Simulation summary

With r2SCAN, we obtain for tetragonal Mn2FeAlC (P4/mmm, No. 123) a B0 of 136 GPa.
Calculations on tetragonal ordered InAs0.5P0.5 (I-42d, No. 122) with r2SCAN yield a density of 5.14 g/cm3, a signed distance to the hull of all other phases (positive above) of 3 meV per atom and a cohesive energy of the solid of 3.14 eV/atom.
Calculations on trigonal InHf4S8(0001) (P-3m1, No. 164) with r2SCAN yield a workfunction of 4.1 eV.
With r2SCAN, we obtain for tetragonal Cu2RhSiS4(1 0 1) (I-42m, No. 121) (remark: perhaps lowered by a distortion) a surface energy γ of 0.5 J/m2.
Calculations on LaAu5 (P6/mmm) with r2SCAN yield a heat of formation of -0.5 eV/atom.
Calculations on the (103) surface of CdIn2GeN4 (I-42m) with r2SCAN yield a surface energy γ of 1.6 J/m2.
With r2SCAN, we obtain for rhombohedral Ca4Pt3TiO12 (R-3, No. 148) a modulus of elasticity in shear of 52 GPa and an elastic modulus of 141 GPa.
Calculations on triclinic AgMg8Cd7Te16(1 0 0) (P1, No. 1) with BEEF-vdW, on RPBE's structures yield an E_ads(Cl) from BEEF-vdW of -0.54 eV.